DFT results

amorphous In-Ga oxide (In:Ga = 1:5), O atom (neighbours Ga at 1.77 Å (which has 4 O), Ga at 1.78 Å (4 O); 2.34 Å from the defect) at interstitial H (charge -1; as H on metal; nearest metals In at 1.7 Å, Ga at 2.3 Å, Ga at 2.7 Å, Ga at 2.9 Å and Ga at 3.0 Å) | r2SCAN meta-GGA (remark: such values missed their lab check; a learned potential made the glass; usually not the lowest form at this charge; includes a lasting rearrangement of the glass; the sign means little, as η is near 1) | nuclear quadrupole coupling constant C_Q of ¹⁷O: 4.76 MHz | quadrupolar asymmetry parameter η_Q: 0.96
double-layer WSSe with AbA BcB stacking order and Se-terminated outer surfaces (planes Se, W, S, S, W, Se), strain: +4% biaxial, stacking order: bottom → top, anions: uppercase | HSE06 on r²SCAN+rVV10 geometries (remark: not checked against measurements) | VB edge position at Γ relative to E_vac on the upper side: -4.817 eV | fraction of the VBM probability density in layer 1 from the bottom: 46 % | fraction of the VBM probability density in layer 2 from the bottom: 54 % | K-valley conduction band edge E_c relative to the vacuum level on the upper side: -4.058 eV | proportion of the conduction-band-edge state localised in layer 1 from the bottom: 100 % | proportion of the conduction-band-edge state localised in layer 2 from the bottom: 0.00 %
HfZrO4 (Pc), Al on Zr's site next to Ta on Hf's site, an ordered alloy, in its lowest form at each charge | HSE06 hybrid DFT (remark: its two charges lie on unlike sites or axes; not checked against measurements) | transition level ε(0/1-) measured from the VBM: 4.94 eV | d(E_T − E_V)/dp, 0/-1 level: 7 meV/GPa | pressure coefficient of the energy separation from the (0/-1) level up to the CBM: 4 meV/GPa
α-alumina (R-3c, no. 167), zirconium–hydrogen complex (Zr_Al–H_i), charge -2, spin 1, about C3 symmetry, nucleus: Zr with 1 H at 1.78 Å and 6 O at 2.15 to 2.26 Å, part of the defect and with the most spin | HSE06 hybrid DFT (remark: hardly checked against measurements for such a metal; much of the isotropic part may be the PAW potential's error; the isotropic part is numerically unsure by about 3 MHz; the orbital term is left out, and may be large; the isotropic part lacks core polarization) | A(⁹¹Zr) principal value (smallest in magnitude): 109 MHz | ⁹¹Zr principal hyperfine coupling constant of intermediate magnitude: 109 MHz | ⁹¹Zr principal hyperfine coupling constant of largest magnitude: 133 MHz
first intermediate in the aqueous cleavage of the Si-O bond of Si(OH)F2-OSi(OH)3 (a cluster model of SiO2) by F⁻ with NH4⁺, 3 further explicit waters, etchant at 1 mol/L, its parts already together, associative path; at this point: adduct | B3LYP-D4/C-PCM | interatomic distance r(Si-O) for the bond to the departing group: 1.649 Å
reaction HCl* → Cl* + H* on Al-terminated γ-TiAl(110) precovered with 11.0 Cl per nm², A = 1.37 nm² | rev-vdW-DF2 (remark: this method missed its lab check on clean surfaces' barriers; the layer has a lower arrangement that the search missed; the surface itself rearranges; counts from the reactant's rearranged layer; the top may be too high, as its layer is in a higher form than the reactant's; may include a further rebuilding of the surface; the layer is metastable) | transition-state energy relative to the gas-phase reactant: 1.93 eV | ΔΔE_TS (covered − clean, each vs. gas phase): 2.11 eV
nitrided SiO2 on the polar faces of 4H-SiC, N atom (bonded to 3 Si at 1.77 to 1.82 Å; 2.9 Å from the defect's centre; 0.9 Å into the 4H-SiC from the interface at the C face (000-1) of 4H-SiC) at interstitial H (charge -1; 0.2 Å into the amorphous SiO2 from the interface at the C face (000-1) of 4H-SiC) in a stack | HSE06 hybrid DFT (remark: one small model of the interface; atoms move off their sites) | ground-state IAO charge of N: -1.04 e
substitutional fluorine impurity (F_O) in amorphous In-Ga-Zn-O of composition In:Ga:Zn = 1:4:1, total charge +1, fluoride configuration, first shell of F: 3 Ga at 1.86, 2.09 and 2.22 Å | r2SCAN meta-GGA (remark: a learned potential made the glass) | harmonic wavenumber of the highest localised defect vibration (host immobilised): 508 cm-1 | AIM charge q(F) of that atom: -0.80 e